Simulation summary

Crystal  Space group  System  Theory  Remark  Result
4H-silicon carbide  -  complex of a B-for-Si substitution and a Be-for-Si substitution (B$_{\mathrm{Si}}$–Be$_{\mathrm{Si}}$), 4H polytype, charge 0, spin 1/2, on the hexagonal site of Si and the hexagonal site of Si, about C1 symmetry, nucleus: B with 4 C at 1.60 to 1.91 Å, part of the defect, 3.54 Å from the atom with the most spin  HSE06 hybrid DFT  the cell is far too small for this state; in a test radical the isotropic part was over 25% off the all-electron value  principal ¹¹B hyperfine value (smallest in size) -2.11 MHz; principal ¹¹B hyperfine value (middle in size) -3.51 MHz; principal ¹¹B hyperfine value (largest in size) -3.67 MHz; core-polarization part of the isotropic ¹¹B hyperfine coupling -0.48 MHz
silicon  -  complex of As at a substitutional site and Te at a substitutional site (As$_{\mathrm{Si}}$–Te$_{\mathrm{Si}}$), net spin 1 μB at charge +2 and 0 μB at charge +1  HISS  it has rearranged away from the named sites; the pair isn't bound at some charges  mass-weighted displacement ΔQ between the charge states (+2/+1) 5.76 amu^½ Å; largest displacement of an atom between the charge states (+2/+1) 0.61 Å
gas-phase abstraction Pt(CH3)2(cod) + O → Pt(CH2)(CH3)(cod) + OH  -  cod: 1,5-cyclooctadiene  PW6B95-D3(BJ)//ωB97X-D3(BJ)  the same calculation in ωB97M-V missed its lab check on transition metals' reaction enthalpies  reaction enthalpy at 298 K -25.3 kJ/mol
reaction Ir(EtCp)(CO)2* → Ir(CO)2* + (EtCp)* on Ir(111) precovered with 1.9 (EtCp) per nm²  -  1.61 nm² cell  rev-vdW-DF2  the barrier may be too high, as the path starts above the reactants' lowest state  Ir-C distance in the transition state (breaking bond) 2.60 Å; magnitude of the transition state's imaginary frequency (rigid slab) 182 cm-1; net Bader charge on the adsorbate in the transition state -0.60 e; zero-point correction to the forward barrier -0.06 eV
disilicon dinitride oxide  Cmc2$_{1}$  complex of a vacancy on the O sublattice and a vacancy on the Si sublattice (V$_{\mathrm{O}}$–V$_{\mathrm{Si}}$), in its lowest form at each charge  HSE06 hybrid DFT  the spin is unsure; the supercell may bias an open shell's anisotropy; not checked against measurements  slope of the formation energy with tensile biaxial strain in the (001) plane (charge 0) -21 meV/%; slope of the formation energy with tensile strain under uniaxial stress along [100] (charge 0) 13 meV/%
single-layer WS$_{2}$ stacked on polar single-layer CuGaP$_{2}$Se$_{6}$  -  2×2 on 1×1 cells, the polar layer strained to fit, the polar layer's dipole towards WS2, which lies on its side with the Cu  rev-vdW-DF2  not checked against measurements; sensitive to the choice of valence shells  interlayer binding energy 18.92 meV/Å²; interlayer spacing between the facing atomic planes 3.310 Å
monoclinic ZrO2  P21/c  vanadium (V, which isn't a vacancy) on Zr's site, net spin 1 μB at charge +2 and 0 μB at charge +1  HISS  the same atoms are lower as another defect; such values missed their lab check  emission width at 0 K (electron capture at charge +2) 0.60 eV
ferroelectric Pca2_1 Hf$_{0.5}$Zr$_{0.5}$O$_{2}$(001) film sandwiched between Ta-terminated TaN(111) electrodes under short-circuit conditions  -  8 cation planes thick, ordered alloy, rock-salt TaN strained to fit the film, abrupt single-domain model, polarization counted from cubic fluorite, with 1/2 N added for each outermost cation at its top interface, polarized away from the top interface  LDA on r2SCAN+rVV10 geometries  not checked against measurements; an electrode reconstructed; an electrode reconstructed in the reference capacitor  shift of the top interface's electron barrier from the stoichiometric interface's 0.04 eV